Within r2SCAN+rVV10, an Au adatom on Mo(110) (prior to any reaction with the substrate) (remark: this method missed its lab check) is found to have a binding energy against the free atom (positive if bound) of 4.14 eV.